- KVSe2 [C2/c]: GGA-PBEsol mean distance between the vanadium site and the 4 closest atoms 2.349 Å
- HfV2O6 (hafnium vanadium oxide) [No. 5]: GGA-PBEsol mean distance between the vanadium site and the 4 closest atoms 1.766 Å
- TaVN2 [Cm]: r²SCAN mean distance between the vanadium site and the 4 closest atoms 1.946 Å